With r²SCAN, we obtain for Au6AsPS6 (R3) (remark: doubtful: it includes the strain energy of another functional's geometry) a mixing energy relative to Au<sub>3</sub>PS<sub>3</sub> and Au<sub>3</sub>AsS<sub>3</sub> in the R3c structure of 0.336 meV per atom.